Q: What does PBEsol + Boltzmann transport with a constant mean free path give for LiPd2Sn in Fm-3m (r2SCAN structure) (remark: the same calculation in r2SCAN missed its lab check; the lattice has imaginary phonons at 295 K in one or more functionals)?
A: The ordinary R$_{H}$ (295 K, B → 0) is 0.051 ×10⁻¹⁰ m³/C.

Q: What does r²SCAN+rVV10 give for wurtzite GaN doped with 25% In on the cation sites (zero pressure, single Ga$_{36}$In$_{12}$N$_{48}$ SQS realization, uniform (no nucleation or domain walls) switching through the layered hexagonal structure)?
A: The mean anion displacement relative to the cations is 1.297 Å and the average dynamical charge per anion along the switching path is -2.97 e.